Calculated properties

reaction TiNI₃* + H* → TiNI₂* + HI* on the N/Ti-terminated TiN(100) surface / RPBE//rev-vdW-DF2 (remark: this method puts whole depositions too far uphill) / reaction energy (each species adsorbed separately): 1.10 eV
the gas-phase dissociative ionization e⁻ + Ru(allyl)(CO)3 → Ru(CO)3⁺ + allyl + 2 e⁻ / ωB97M-V//ωB97X-D3(BJ) (remark: not checked against measurements) / thermochemical threshold energy at 0 K: 9.85 eV
ZnF2(110), reaction Zn* + 2 F* + 2 H(Me2amd)(g) → Zn vacancy + Zn(Me2amd)2(g) + 2 HF(g) (Me2amd = N,N'-dimethylacetamidinate) at a top Zn atom (originally bonded to 5 F), 1.65 nm² cell / rev-vdW-DF2//r²SCAN+rVV10 (remark: r2SCAN+rVV10 missed its lab check on which materials etch) / overall reaction energy per atom removed: 3.15 eV
bare (112̄0) face of AlN, neutral Ga atom on Al's site, lateral cell size 1.07 nm² / r²SCAN+rVV10 (remark: this method missed its lab check) / segregation energy from the fifth atomic layer to the top atomic layer (negative if favourable): -0.29 eV / segregation energy from the fifth atomic layer to the second atomic layer (negative if favourable): 0.04 eV / segregation energy from the fifth atomic layer to the third atomic layer (negative if favourable): -0.03 eV / segregation energy from the fifth atomic layer to the fourth atomic layer (negative if favourable): 0.00 eV